Simulation summary

PBEsol run on CrRh2Te4 (#12) finished: formation energy = -0.3 eV per atom
PET-OMat-S (machine-learned potential) run on Ga6P3AsSb2 (#156), Ge substitutional on Sb (site 2 of 2), 1 in 6 finished: energy of substitution = 0.1 eV